{"compound": "rhombohedral BaBiO3", "space_group": "R-3", "method": "DFT (PBEsol)", "ΔE_f [eV atom⁻¹]": -1.9}